* H2O adsorbed on GaN(0001), with three Cl for every four top Ga atoms, coverage 0.95 per nm², intact: rev-vdW-DF2//r2SCAN+rVV10 (remark: not checked against measurements; distant slab atoms move, so it may depend on the cell's size; the slab has an unscreened polarization field) E_ads (negative for stable adsorption) -0.79 eV
* bare, unpassivated (110) RuAl, C atom (in C8H10O2Ru; bonded to 3 H and C; one of 2 alike) of reacted tricarbonyl(2,3-dimethylbutadiene)ruthenium (split into C8H10O2Ru (on Al and Ru) and CO (on Ru)), coverage 1.00 per nm²: r2SCAN+rVV10 (remark: other products may be lower) distance from C to its nearest bonded H neighbour 1.09 Å, max. C-H bond distance 1.10 Å, C–C bond length 1.50 Å, vertical distance above the highest heavy atom of the adsorbate-free surface 4.9 Å
* nitrided SiO2/4H-SiC (polar faces), Si atom (bonded to 3 N at 1.81 to 1.82 Å and 1 C at 1.88 Å; 1.4 Å into the 4H-SiC from the interface at the C face (000-1) of 4H-SiC) in a stack: PBEsol ΔSCF on HSE06 geometries (remark: atoms' shifts narrowly missed their lab check; one small model of the interface; the frozen core made Si's shifts 12% too large in test molecules) core-level shift (CLS) of Si 2p from its mean binding energy at interior sites of the 4H-SiC 1.52 eV, Si 2p BE shift excluding final-state screening, referenced to the mean line in the interior of the 4H-SiC 1.24 eV, final-state term of ΔE_B(Si 2p) relative to the mean line inside the 4H-SiC layer 0.28 eV
* beta-Si3N4, Ca_Si defect, charge -2, no free-carrier scattering, 1e20 defects/cm³, averaged over directions: PBEsol (partly with r2SCAN force constants) + T-matrix and Boltzmann transport (remark: the same calculation in r2SCAN missed its lab check on dopants that give free carriers; the defect's scattering is probably a little low; this method makes the pure crystal's conductivity far too high; a defect's relative effect may be much too large) reduction in lattice thermal conductivity at 300 K 70 %
* bare (110) face of tungsten, MoCl5 adsorbed on a full inhibitor layer of ethanethiol (bound by EtSH → C2H5S* + ½ H2; 6.1 per nm²), 1.48 nm² cell, gas at 10 Pa: transition-state theory on rev-vdW-DF2//r2SCAN+rVV10 (remark: not checked against measurements; each molecule is taken to wait as the bound ion; the adsorbed precursor is ionized, so this holds only at about one per cell; with estimated vibrations) log10 θ_eq of the intact molecule at 400 °C, neglecting reactions -3.5
* Si44N62H26 model of a-SiN:H with 20% hydrogen content, one Kr atom, at one cell's bottleneck, in a ring of 9 Si and 9 N atoms, centred 1.71 Å from the nearest atom of the undisturbed glass, closest contact Kr to H 2.30 Å: transition-state theory on r2SCAN+rVV10 (remark: not checked against measurements; the glass is a bond-switching model; uncertain by an order of magnitude or more; a real film may be far more permeable) decadic logarithm of the gas permeability coefficient in mol·m⁻¹·s⁻¹·Pa⁻¹ for that cell at infinite dilution and 25 °C -51.7, decadic logarithm of the gas permeability coefficient in mol·m⁻¹·s⁻¹·Pa⁻¹ for that cell at infinite dilution and 200 °C -38.0, decadic logarithm of the gas permeability coefficient in mol·m⁻¹·s⁻¹·Pa⁻¹ for that cell at infinite dilution and 400 °C -31.0
* the gas-phase dissociative ionization e⁻ + TaF2 → TaF + F⁺ + 2 e⁻: r2SCAN-D4//ωB97X-D3(BJ) (remark: not checked against measurements; a ground state's spin is unsure) thermochemical threshold at 0 K 24.49 eV
* gaseous Nb(OEt)4, name: tetraethoxoniobium: B2GP-PLYP-D3(BJ)//ωB97X-D3(BJ) (remark: not checked against measurements) VIE 5.73 eV, adiabatic ionization potential 4.54 eV, electron affinity (adiabatic) 0.53 eV, vertical photodetachment energy of the anion 0.98 eV